DFT results

With r²SCAN+rVV10, we obtain for InSeCl (R3m) an E_form of -1.00 eV per atom.

Calculations on Na2AgP (No. 63) with r²SCAN, quasi-harmonic to first order yield a direction-averaged linear expansion coefficient αL(300 K) computed with the r2SCAN functional of 27.0 10⁻⁶/K and a thermodynamic Gruneisen parameter γth at T = 300 K from the r2SCAN meta-GGA of 1.49.

Calculations on Mg3ScO3N (No. 129) with hybrid DFT (HSE06) yield a computed bandgap of 1.49 eV.

With hybrid DFT (HSE06), we obtain for K2TiWN4 (No. 82) a computed bandgap of 2.96 eV.

Calculations on Na2TlSbSe3 (P213) with r²SCAN+rVV10 yield a volume of 27.2 Å^3/atom.

Calculations on Li2Sn2O5 (No. 12) with DFT (r2SCAN) yield a theoretical density of 5.37 g/cm3, a formation energy with respect to competing phases of 106 meV atom⁻¹ and a cohesive energy per atom of 4.54 eV per atom.

With Boltzmann equation in PET-MAD, on a structure that the potential relaxed and DFT didn't, we obtain for Ba3LaCu8P15 (No. 15) (temperature: 300) a mean LTC at 300 K (phonon Boltzmann equation, machine-learned force field) of 1.33 W/mK, a lattice contribution to the thermal conductivity at 300 K, maximum over all directions (Boltzmann transport, machine-learnt potential) of 1.60 W/mK, a κL along the lowest-κ direction at 300 K (MLIP, BTE) of 1.16 W/mK, a MLIP-based Boltzmann-transport lattice thermal conductivity anisotropy (highest/lowest direction) at 300 K of 1.38, an orientation-averaged phonon thermal conductivity at 300 K excluding phonon-isotope scattering (BTE with MLIP force constants) of 1.33 W/mK and a MLIP-BTE average phonon linewidth normalized by frequency at 300 K of 2.1 %.

Calculations on CuAu-ordered copper gallium sulfide with DFT (r2SCAN) yield a theoretical density of 4.41 g/cm3 and a formation energy with respect to competing phases of 11 meV atom⁻¹. In experiments on CuGaS2 (gallite, I-42d), the density is 4.4 g/cm³ (calculated from lattice constants, X-ray cell).